Calculated properties

## CaGe₄O₉ (C2, no. 5)
DFT (r2SCAN) results
remark: signs depend on the cell's orientation
e34: -0.43 C/m2
e36: -0.14 C/m2

## AsP₃Si₂Zn₂ (C2, no. 5)
DFT (r2SCAN) results
remark: signs depend on the cell's orientation
e34: 0.03 C/m2
e36: 0.00 C/m2

## 24R-CSi
DFT (r2SCAN) results
remark: signs depend on the cell's orientation
e15: 0.03 C/m2
e22: 0.02 C/m2
e31: 0.01 C/m2
e33: 0.00 C/m2

## YTiO3 (Cc)
r²SCAN+U and HSE06 results
remark: signs depend on the cell's orientation
e11: -0.98 C/m2
e12: -0.01 C/m2
e13: 0.06 C/m2
e15: -0.32 C/m2
e24: 0.61 C/m2
e26: -0.47 C/m2

## AgGeInS₄ (I4̄, no. 82)
DFT (r2SCAN) results
remark: signs depend on the cell's orientation
e14: 0.24 C/m2
e15: -0.04 C/m2
e31: -0.07 C/m2
e36: 0.17 C/m2

## F₁₁Mn₆O (Cm, no. 8)
r²SCAN+U and HSE06 results
remark: signs depend on the cell's orientation
e31: 0.15 C/m2
e32: -0.04 C/m2
e33: 0.47 C/m2
e35: 0.06 C/m2

## ferroelectric P₂S₆Sn₂
DFT (r2SCAN) results
remark: signs depend on the cell's orientation
e11: -0.93 C/m2
e12: -0.79 C/m2
e13: -0.53 C/m2
e15: 0.72 C/m2
e24: 0.35 C/m2
e26: -0.40 C/m2

## As₂CuYZn (P3m1, no. 156)
DFT (r2SCAN) results
remark: signs depend on the cell's orientation
e15: 0.42 C/m2
e22: -0.17 C/m2
e31: -0.04 C/m2
e33: -0.06 C/m2

## CaClHO (P6₃mc, no. 186)
DFT (r2SCAN) results
remark: signs depend on the cell's orientation
e15: -0.18 C/m2
e31: 0.23 C/m2
e33: -0.86 C/m2

## S₂Se₂VW (P6̄m2, no. 187)
r²SCAN+U+rVV10 and HSE06 results
remark: signs depend on the cell's orientation
e22: -0.16 C/m2

## Mg₂S₃Zn (Cc, no. 9)
DFT (r2SCAN) results
remark: signs depend on the cell's orientation
e11: 0.21 C/m2
e12: -0.22 C/m2
e13: 0.01 C/m2
e15: 0.15 C/m2
e24: 0.14 C/m2
e26: -0.21 C/m2

## AsRuSb (Pmn2₁, no. 31)
DFT (r2SCAN) results
remark: signs depend on the cell's orientation
e15: -0.04 C/m2
e24: -0.03 C/m2
e31: -0.18 C/m2
e32: 0.15 C/m2
e33: -0.13 C/m2

## Co₂O₉Sr₃Ta (C2, no. 5)
r²SCAN+U and HSE06 results
remark: signs depend on the cell's orientation
e34: 2.00 C/m2
e36: 1.92 C/m2

## As₂CdSr₂ (Cmc2₁, no. 36)
r²SCAN+rVV10 and r²SCAN results
remark: signs depend on the cell's orientation
e15: -0.02 C/m2
e24: -0.30 C/m2
e31: 0.02 C/m2
e32: -0.48 C/m2
e33: 0.59 C/m2

## BaSrGeO4 (P212121)
DFT (r2SCAN) results
remark: signs depend on the cell's orientation
e14: -0.07 C/m2
e25: -0.01 C/m2
e36: 0.15 C/m2

## AgGaSe₃Zn (Cm, no. 8)
r²SCAN+rVV10 and r²SCAN results
remark: signs depend on the cell's orientation
e11: 0.17 C/m2
e12: -0.03 C/m2
e13: -0.08 C/m2
e15: -0.05 C/m2
e24: -0.01 C/m2
e26: -0.02 C/m2

## AlGaSb₂ (R3m, no. 160)
r²SCAN+rVV10 and r²SCAN results
remark: signs depend on the cell's orientation
e15: 0.10 C/m2
e22: 0.12 C/m2
e31: 0.07 C/m2
e33: -0.15 C/m2

## NbP₂S₆ (P1, no. 1)
r²SCAN+rVV10 and HSE06 results
remark: signs depend on the cell's orientation
e31: 0.00 C/m2
e32: 0.01 C/m2
e33: 0.01 C/m2
e34: 0.02 C/m2
e35: 0.00 C/m2
e36: -0.08 C/m2

## half-Heusler LiNZn
DFT (r2SCAN) results
remark: signs depend on the cell's orientation
e14: 0.31 C/m2

## N₄SrWZn₂ (I4̄2m, no. 121)
DFT (r2SCAN) results
remark: signs depend on the cell's orientation
e14: -0.24 C/m2
e36: -0.38 C/m2

## Ag2SnGeS4 (Pmn21)
DFT (r2SCAN) results
remark: signs depend on the cell's orientation
e15: -0.12 C/m2
e24: 0.21 C/m2
e31: 0.00 C/m2
e32: 0.13 C/m2
e33: -0.44 C/m2

## Ba₂BiO₄ (C2, no. 5)
DFT (r2SCAN) results
remark: signs depend on the cell's orientation
e14: 0.07 C/m2
e16: -0.06 C/m2
e21: 0.01 C/m2
e22: -0.20 C/m2
e23: -0.01 C/m2
e25: -0.02 C/m2

## AlCr₄CuSe₈ (F4̄3m, no. 216)
r²SCAN and HSE06 results
remark: signs depend on the cell's orientation
e14: -0.01 C/m2

## LiFe2F6 (P42nm)
r²SCAN+U and HSE06 results
remark: signs depend on the cell's orientation
e15: -0.10 C/m2
e31: 0.10 C/m2
e33: 0.28 C/m2

## NbNiO₄ (I4₁md, no. 109)
r²SCAN+U and HSE06 results
remark: signs depend on the cell's orientation
e15: 0.68 C/m2
e31: 0.91 C/m2
e33: 1.15 C/m2

## FeSe₄V₂ (Cm, no. 8)
r²SCAN+U and HSE06 results
remark: signs depend on the cell's orientation
e31: -0.31 C/m2
e32: 0.01 C/m2
e33: -0.13 C/m2
e34: -0.02 C/m2
e35: 0.02 C/m2
e36: 0.05 C/m2

## MnNOSi (Pca2₁, no. 29)
r²SCAN+U and HSE06 results
remark: signs depend on the cell's orientation
e15: -0.02 C/m2
e24: 0.12 C/m2
e31: -0.31 C/m2
e32: 0.02 C/m2
e33: 1.54 C/m2

## AlInSb₂ (R3m, no. 160)
r²SCAN+rVV10 and r²SCAN results
remark: signs depend on the cell's orientation
e15: 0.07 C/m2
e22: 0.08 C/m2
e31: 0.04 C/m2
e33: -0.08 C/m2

## ZrPtGe (F-43m)
DFT (r2SCAN) results
remark: signs depend on the cell's orientation
e14: 0.43 C/m2

## CoCu₃F₈ (P1, no. 1)
r²SCAN+U and HSE06 results
remark: signs depend on the cell's orientation
e21: -0.40 C/m2
e22: -0.13 C/m2
e23: -0.07 C/m2
e24: 0.05 C/m2
e25: 0.01 C/m2
e26: 0.02 C/m2

## Mn₂O₉V (P2₁, no. 4)
r²SCAN+U+rVV10 and HSE06 results
remark: signs depend on the cell's orientation
e34: 0.16 C/m2
e36: 0.00 C/m2

## BaI₂ (P6̄2m, no. 189)
r²SCAN+rVV10 and r²SCAN results
remark: signs depend on the cell's orientation
e11: -0.43 C/m2